According to r2SCAN meta-GGA, tetragonal N1 Te1 Zr1 (P4/nmm, no. 129) has a shear modulus of elasticity of 16 GPa and an elastic modulus of 42 GPa.
According to r2SCAN meta-GGA, orthorhombic Co1 Ni2 Ta1 (Cmcm, no. 63) has a highest magnetic moment on any atom of 1.04 Bohr magnetons, a magnetization of 0.00 T, a magnitude of the spin polarization at the Fermi level of 0.00 % and an energy of the lowest non-ferromagnetic order relative to the ferromagnetic state of -31 meV per magnetic atom.
According to DD-r2SCANH, Si4B4O7N4H2 (Pm) has a smallest vertical gap relative to the band gap E$_g$, both from DD-r2SCANH of 0.44 eV.
At the r2SCAN meta-GGA level, monoclinic B8 Co1 Fe1 (P2/m, no. 10) shows a bulk modulus B$_0$ of 271 GPa.
According to r2SCAN meta-GGA, neutral V$_{\mathrm{N}}$ in triclinic Ga1 Ge15 N32 Zn16 (P1, no. 1) has a vacancy-induced change in total magnetic moment of 0.00 Bohr magnetons.
According to r2SCAN meta-GGA, neutral Vac$_{\mathrm{Mn}}$ in monoclinic Mn1 O3 V2 (C2/m, no. 12) (Mn-rich limit) has a formation energy E$_f$ of -0.08 eV.
According to r2SCAN+D4, the monoclinic H1 O6 P1 Te1 Zn1(1 0 0) surface (P2$_1$, no. 4) has a surface energy σ of 0.46 J/m2.
At the r2SCAN+U level, hexagonal Cu1 Ir1 O2 (P6$_3$/mmc, no. 194) shows a total magnetic moment per atom of 0.00 μB/atom.